Computed values

transition-state theory on optB88-vdW//r2SCAN+rVV10 predicts that the reaction O-H* + Ru(EtCp)2 → O-Ru(EtCp)* + EtCpH (Ru(EtCp)2 = bis(ethylcyclopentadienyl)ruthenium) at a full inhibitor layer of tris(dimethylamino)(methyl)silane (bound by SiMe(NMe2)3 + H* → SiC5H15N2* + C2H7N; 1.4 per nm²), less one molecule per cell, on amorphous SiO2 surface bearing 4.1 OH groups per nm² (1.45 nm² periodic slab, gas held at 10 Pa) (remark: not checked against measurements; one patch of a glass that a learned potential made; the product can fall back, so it assumes a further step that takes 1 s; the slab has a lower form; with estimated vibrations) has a base-10 logarithm of the per-site net rate in s⁻¹ at 150 °C, assuming no competing reactions of -9.6, a base-10 logarithm of the per-site net rate in s⁻¹ at 250 °C, assuming no competing reactions of -7.6 and a base-10 logarithm of the per-site net rate in s⁻¹ at 350 °C, assuming no competing reactions of -8.6.
transition-state theory on ωB97M-V//r2SCAN+rVV10 predicts that the reaction SiH4 → SiH3* + H* on amorphous HfO2 with 6.7 OH per nm² (1.19 nm² cell, gas at 10 Pa) (remark: r2SCAN+rVV10 missed its lab check on sticking probabilities; a higher saddle may lie on the way; one patch of a glass that a learned potential made; other bonds change too; the product can fall back, so it assumes a further step that takes 1 s; the saddle covers only part of the step; with estimated vibrations) has a base-10 logarithm of the per-site net rate in s⁻¹ at 150 °C, assuming no competing reactions of -17.2, a base-10 logarithm of the per-site net rate in s⁻¹ at 250 °C, assuming no competing reactions of -16.3, a base-10 logarithm of the per-site net rate in s⁻¹ at 350 °C, assuming no competing reactions of -15.7 and a base-10 logarithm of the per-site net rate in s⁻¹ at 450 °C, assuming no competing reactions of -15.3.
transition-state theory on optB88-vdW//r2SCAN+rVV10 gives the reaction [C2H3O2]* + MoO2(acac)2 → acac* + [C2H3O2]MoO2(acac) (MoO2(acac)2 = bis(acetylacetonato)dioxomolybdenum) at a full inhibitor layer of acetic acid (bound by AcOH + NH2* → C2H3O2* + NH3; 4.3 per nm²) on amorphous Si3N4 with 4.3 NH2 and 4.3 NH per nm² (1.16 nm² cell, gas at 10 Pa) (remark: not checked against measurements; a higher saddle may lie on the way; from a constrained structure, not a true saddle; its edge-sharing tetrahedra may be unusually reactive; one patch of a glass that a learned potential made; the slab has a lower form; with estimated vibrations) a base-10 logarithm of the per-site net rate in s⁻¹ at 150 °C, assuming no competing reactions of -25.8, a base-10 logarithm of the per-site net rate in s⁻¹ at 250 °C, assuming no competing reactions of -21.7 and a base-10 logarithm of the per-site net rate in s⁻¹ at 350 °C, assuming no competing reactions of -18.9.
transition-state theory on rev-vdW-DF2//r2SCAN+rVV10 gives the reaction Ru(EtCp)2 → C14H17Ru* + H* (by C-H scission; Ru(EtCp)2 = bis(ethylcyclopentadienyl)ruthenium) at a full inhibitor layer of acetic acid (bound by AcOH → C2H3O2* + ½ H2; 7.4 per nm²) on bare (110) face of tungsten (1.48 nm² periodic slab, gas held at 10 Pa) (remark: not checked against measurements; from a constrained structure, not a true saddle; the final products' energy is unknown; the inhibitors move aside, over an unknown barrier; with estimated vibrations) a base-10 logarithm of the per-site net rate in s⁻¹ at 150 °C, assuming no competing reactions of -38.6, a base-10 logarithm of the per-site net rate in s⁻¹ at 250 °C, assuming no competing reactions of -31.6 and a base-10 logarithm of the per-site net rate in s⁻¹ at 350 °C, assuming no competing reactions of -26.7.
transition-state theory on rev-vdW-DF2//r2SCAN+rVV10 predicts that the reaction MoOCl4 → MoCl4* + O* at a full inhibitor layer of acetylacetone (enol) (bound by Hacac → C5H7O2* + ½ H2; 3.3 per nm²) on bare (110) face of molybdenum (1.54 nm² periodic slab, gas held at 10 Pa) (remark: not checked against measurements; each molecule is taken to wait as the bound ion; from a constrained structure, not a true saddle; other bonds change too; the adsorbed precursor is ionized, so this holds only at about one per cell; the inhibitors move aside, over an unknown barrier; the product can fall back, so it assumes a further step that takes 1 s; with estimated vibrations) has a base-10 logarithm of the per-site net rate in s⁻¹ at 250 °C, assuming no competing reactions of -9.8, a base-10 logarithm of the per-site net rate in s⁻¹ at 400 °C, assuming no competing reactions of -8.8 and a base-10 logarithm of the per-site net rate in s⁻¹ at 550 °C, assuming no competing reactions of -9.6.
transition-state theory on rev-vdW-DF2//r2SCAN+rVV10 gives the reaction TiCl4 → TiCl3* + Cl* at a full inhibitor layer of bis(dimethylamino)dimethylsilane (bound by SiMe2(NMe2)2 → SiC6H17N2* + ½ H2; 1.9 per nm²), less one molecule per cell, on bare (0001) face of ruthenium (1.57 nm² periodic slab, gas held at 10 Pa) (remark: not checked against measurements; the product can fall back, so it assumes a further step that takes 1 s; with estimated vibrations) a base-10 logarithm of the per-site net rate in s⁻¹ at 150 °C, assuming no competing reactions of 1.8, a base-10 logarithm of the per-site net rate in s⁻¹ at 250 °C, assuming no competing reactions of 1.7 and a base-10 logarithm of the per-site net rate in s⁻¹ at 350 °C, assuming no competing reactions of 1.5.
transition-state theory on optB88-vdW//r2SCAN+rVV10 predicts that the reaction [C6H6N]* + WF6 → F* + [C6H6N]WF5 at a full inhibitor layer of aniline (bound by aniline + OH* → C6H6N* + H2O; 4.5 per nm²) on amorphous Al2O3 surface bearing 7.2 OH groups per nm² (1.11 nm² periodic slab, gas held at 10 Pa) (remark: not checked against measurements; from a constrained structure, not a true saddle; one patch of a glass that a learned potential made; the slab has a lower form; the top may be a constrained point on the way into the layer; with estimated vibrations) has a base-10 logarithm of the per-site net rate in s⁻¹ at 250 °C, assuming no competing reactions of -14.1, a base-10 logarithm of the per-site net rate in s⁻¹ at 400 °C, assuming no competing reactions of -11.1 and a base-10 logarithm of the per-site net rate in s⁻¹ at 550 °C, assuming no competing reactions of -9.1.
transition-state theory on rev-vdW-DF2//r2SCAN+rVV10 gives the reaction Si2Cl6 → Si2Cl5* + Cl* on bare Cu(111) (0.88 nm² cell, gas at 10 Pa) (remark: this method missed its lab check on sticking probabilities; a lower, reacted state exists) a base-10 logarithm of the per-site net rate in s⁻¹ at 150 °C, assuming no competing reactions of -4.2, a base-10 logarithm of the per-site net rate in s⁻¹ at 250 °C, assuming no competing reactions of -3.4, a base-10 logarithm of the per-site net rate in s⁻¹ at 350 °C, assuming no competing reactions of -2.9 and a base-10 logarithm of the per-site net rate in s⁻¹ at 450 °C, assuming no competing reactions of -3.3.